DFT results

r2SCAN with HSE06 band edges run on V3B2 on ZnTe(001) (remark: this method failed its lab check) finished: electron barrier height = 1.21 eV, hole barrier height = 0.75 eV
DFT (r2SCAN) run on PtCoO₂/Ge (110) contact finished: interfacial energy per unit area (γ_int) = -1.33 J/m²
r2SCAN+rVV10 run on cubic ZrN (100) on tetragonal LaCuOS (001) finished: minimum atom–atom distance between film and substrate = 2.04 angstrom, interfacial dipole energy = -1.45 eV
r2SCAN+rVV10 run on I4/mmm WSi2(001) on P63/mmc InGaO3(10-12) (remark: this method failed a lab check: work of separation) finished: work of separation per unit area = 2.15 J/m²
r2SCAN+rVV10 with HSE06 band edges run on Zn (0001) bonded to Hf-terminated orthorhombic perovskite-structured SrHfO₃ (101) finished: electron barrier height = 2.53 eV
DFT (r2SCAN) run on crystalline VWN₂ deposited on amorphous ZrO₂ (remark: a learned potential made the glass; this method failed its lab check) finished: metal gate effective work function = 3.659 eV
r2SCAN+rVV10 run on F-43m SiC(110) on Fddd InOF(101) finished: work of separation per unit area = 2.81 J/m², minimum atom–atom distance between film and substrate = 1.66 angstrom, interfacial dipole energy = -0.43 eV
r2SCAN+rVV10 with HSE06 band edges run on F-43m BeSe(110) on F-43m ZnS(110) (remark: this method missed its lab check) finished: CBO (BeSe relative to ZnS) = 0.34 eV
r2SCAN+rVV10 with HSE06 band edges run on hexagonal BaNiO₃ (10-10) with a hexagonal Re (0001) overlayer (remark: this method failed a lab check: a barrier's change between two metals on one substrate) finished: electron barrier height = 0.56 eV, hole barrier height = 2.64 eV
hybrid DFT (HSE06) run on interstitial O at the GaAs/Ge(001) interface, 1.55×10¹⁴/cm² (remark: a nearly equal site gives another shift) finished: ΔE_seg (bulk Ge → interface) = -0.11 eV, ΔE_seg (GaAs bulk → interface) = -0.55 eV, partitioning energy (bulk GaAs minus bulk Ge) = 0.44 eV, change in the band offsets of GaAs relative to Ge = 0.08 eV
r2SCAN+rVV10 with HSE06 band edges run on cubic PtP₂ (110)/trigonal Si₃N₄ (10-10) interface finished: VBO (PtP₂ relative to Si₃N₄) = 1.28 eV, CBO (PtP₂ relative to Si₃N₄) = -3.10 eV
r2SCAN+rVV10 run on cubic CoSi (100) on cubic CaO (100) (remark: this method failed a lab check: work of separation) finished: work of separation per unit area = 0.96 J/m²